Calculations on Sr2ScNbO6 (space group P4/mmm) with GGA-PBEsol (remark: doubtful) yield a mean electron effective mass of 0.42 electron masses.